Task: estimate the rev-vdW-DF2 result for the band of the bend of CH bonded to two C and Ir (the 4th highest in wavenumber of 5 such; 2 modes per cell) at the reacting site after the step O-H* + Ir(MeCp)(chd) → O-Ir(chd)* + MeCpH (chd = 1,3-cyclohexadiene) on α-cristobalite SiO₂(101) with a single-silanol density of 4.9 nm⁻² (1.6 nm² cell) (remark: not checked against measurements; the product may have lower forms).
Answer: infrared intensity I⊥ (per cell, field perpendicular to the surface plane) 61 km/mol

Q: What does DFT (PBEsol) give for the band of the bend of SiH bonded to Ge and two Si (2 modes per cell) beside the reacting site before the step PH3(g) → PH2* + H* (at two bonded surface atoms (bare Ge and bare Ge)) on H-terminated Si(110) (apart from the reaction site) (1.3 nm² cell) (remark: not checked against measurements; rough, from few k-points)?
A: The IIR per cell (in-plane, x + y) is 450 km/mol.